| Crystal | Space group | Case | Theory | Remark | Result |
|---|---|---|---|---|---|
| Ag2ClBr | R-3m | (11-20) surface, 8.1 Å film | HSE06@PBE | - | computed smallest direct gap 2.484 eV |
| (100) orthorhombic HgMg₂SeTe₂ surface | Imm2, no. 44 | 9.0 Å thick | DFT-PBE | doubtful: it includes the strain energy of another functional's geometry | surface energy 0.2 J/m² |
| tetragonal BaSrZr₂O₆ | I4̄2m, no. 121 | - | MACE-MPA-0+D3(BJ) (machine-learned potential) | - | highest zone-centre vibration of the computed cell 762.6 cm⁻¹ |
| orthorhombic PtAgCu₂ | Pmm2, no. 25 | Mn at the Cu position (MnCu) (next to 2 Ag, 6 Cu and 4 Pt), with 25% manganese | DFT-PBEsol | - | density of states within about 0.4 eV of the Fermi level 0.399 states/eV per atom; spin polarisation near the Fermi level -3.85 %; net spin moment of the cell 4.154 μB; largest spin moment on one atom 3.672 μB |
| orthorhombic NbWSi₄ | Cmmm, no. 65 | - | SevenNet-0 (machine-learned potential) | - | lowest optical phonon at the zone centre (negative if imaginary) 91.15 cm⁻¹ |
| (101̄0) trigonal Ti₃CN₂ surface | P3̄m1, no. 164 | 10.5 Å thick | DFT (LDA) | - | density of states within about 0.2 eV of the Fermi level 0.421 states/eV per atom |
| (001) monoclinic CoPtSi₂ surface | P2₁, no. 4 | 14.4 Å thick | DFT-PBE | - | mean distance to the nearest neighbour 2.361 Å; distance between the film's outermost nuclei 13.40 Å; shortest distance between two atoms 2.260 Å |
| orthorhombic InOBr (indium oxybromide) | Pmmn, no. 59 | - | PET-OMat-S+D3(BJ) (machine-learned potential) | - | volume 22 Å³ per atom |